Computed values

* Co4GaGe3 (cobalt gallium germanide) (No. 146), Al substitutional on Co (AlCo) (next to 6 Co, 1 Ga and 6 Ge), 1 out of 16: r2SCAN meta-GGA (remark: doubtful) density of states within about 0.4 eV of the Fermi energy 0.410 states/eV per atom, spin polarization around the Fermi energy -4.28 %, total magnetization of the cell 2.198 μ_B, max. atomic spin moment ms 0.605 μ_B
* Sr3Pd4Sb4 (strontium palladium antimonide) (No. 71), neutral Sb monovacancy (VSb) (5-fold site), relative to the pure elements, supercell of 33 atoms: r²SCAN+SOC (remark: doubtful: it includes the strain energy of another functional's geometry) energy of formation 2.87 eV
* HfZr2TiSi8 (hafnium zirconium titanium silicide) (No. 38), Nb substitutional on Zr (NbZr), 1 out of 8: r²SCAN+SOC (remark: doubtful: it includes the strain energy of another functional's geometry) substitution energy E_sub 0.90 eV
* CoRuNi2Si2 (cobalt ruthenium nickel silicide) (No. 31): vdW-DF-C09 (remark: doubtful) formation energy -0.52 eV atom⁻¹